Calculated properties

According to PBEsol, a neutral Al interstitial in Sc12TiAl3 (P4/mmm) (32-atom cell) has a density of states within about 0.4 eV of the Fermi level of 1.228 states/eV per atom.
At the vdW-DF-cx level, SnCu$_2$SrSb$_2$ (P$\bar{3}$m1, trigonal) shows a density of states within about 0.4 eV of the Fermi level of 0.197 states/eV per atom.
At the r²SCAN level, aluminum replacing silicon ($\mathrm{Al_{Si}}$) (site 5 of 5) in W$_3$Si$_5$C$_8$ (Cm, monoclinic) (1 out of 10) shows a density of states within about 0.4 eV of the Fermi level of 0.178 states/eV per atom.
According to PBEsol, a neutral Ga vacancy in MgRhGa (P31m) (27-atom cell) has a density of states within about 0.4 eV of the Fermi level of 0.418 states/eV per atom.
According to PBEsol, carbon replacing oxygen ($\mathrm{C_{O}}$) in corundum-type V$_2$O$_3$ (1 out of 24) (remark: doubtful: the cell isn't fully relaxed) has a density of states within about 0.4 eV of the Fermi level of 0.548 states/eV per atom, a spin polarisation near the Fermi level of 29.14 %, a net spin moment of the cell of 15.73 μB and a largest spin moment on one atom of 0.959 μB.
At the HSE06 level, LaPd4Zn8 (C2/m) shows a density of states within about 0.4 eV of the Fermi level of 0.391 states/eV per atom.
At the HSEsol level, Ni$_2$TaTiSi$_2$ (Amm2, orthorhombic) shows a density of states within about 0.4 eV of the Fermi level of 0.431 states/eV per atom.
At the r²SCAN level, Pd$_4$RuTi$_3$ (P4/mmm, tetragonal) shows a density of states within about 0.4 eV of the Fermi level of 0.505 states/eV per atom.
According to LDA, Al$_2$Ag$_2$Co (R3m, rhombohedral) has a density of states within about 0.4 eV of the Fermi level of 0.677 states/eV per atom, a spin polarisation near the Fermi level of -36.12 % and a largest spin moment on one atom of 1.028 μB.
At the HSE12s level, zirconium replacing titanium ($\mathrm{Zr_{Ti}}$) in NbTiPb$_2$O$_6$ (P4/mmm, tetragonal) (1 out of 4) shows a density of states within about 0.4 eV of the Fermi level of 0.255 states/eV per atom.
According to HSE06, BaSbAs$_2$ (C2/m, monoclinic) has a density of states within about 0.4 eV of the Fermi level of 0.043 states/eV per atom.
According to PBEsol, neutral platinum on the chromium site ($\mathrm{Pt_{Cr}}$) in Pt$_9$FeCr$_2$ (P4/mmm, tetragonal) (simulation box of 48 atoms) has a density of states within about 0.4 eV of the Fermi level of 1.118 states/eV per atom, a spin polarisation near the Fermi level of 23.27 %, a net spin moment of the cell of 35.65 μB and a largest spin moment on one atom of 3.328 μB.
According to MS-B86bl, perovskite FeSrO$_3$ has a density of states within about 0.4 eV of the Fermi level of 0.217 states/eV per atom, a spin polarisation near the Fermi level of -22.89 % and a largest spin moment on one atom of 3.043 μB. Experiment gives it an ordered moment of 2.7 μB (cubic perovskite, for Fe, spiral order, near-stoichiometric oxygen).
According to PBEsol, cobalt replacing manganese ($\mathrm{Co_{Mn}}$) in NiMnSrAs$_2$ (I$\bar{4}$m2, tetragonal) (1 out of 5) has a density of states within about 0.4 eV of the Fermi level of 0.764 states/eV per atom, a spin polarisation near the Fermi level of 11.63 %, a net spin moment of the cell of 9.735 μB and a largest spin moment on one atom of 2.394 μB.
According to r²SCAN, NaCl-type InP has a density of states within about 0.4 eV of the Fermi level of 0.468 states/eV per atom.
At the BLYP level, aluminum replacing zinc ($\mathrm{Al_{Zn}}$) in Zn$_2$AgZr (Fm$\bar{3}$m, cubic) (1 out of 16) shows a density of states within about 0.4 eV of the Fermi level of 0.452 states/eV per atom.